monoclinic ZrO2 in P21/c, Ni on Zr's site, charge +1, spin 1/2, about C1 symmetry, nucleus: Ni with 6 O at 1.84 to 2.05 Å, part of the defect, 1.93 Å from the atom with the most spin
functional: hybrid DFT (HSE06)
remark: transition-metal guests' couplings missed their lab check; a lower, rearranged state exists; much of the isotropic part may be the PAW potential's error; the orbital term is left out, and may be large
⁶¹Ni A-tensor principal value (smallest in magnitude): 15.4 MHz
⁶¹Ni principal hyperfine coupling constant of intermediate magnitude: 19.3 MHz
largest-magnitude eigenvalue of the nickel-61 hyperfine coupling tensor: 19.9 MHz
core-polarisation contribution to a$_{iso}$(⁶¹Ni): -4.80 MHz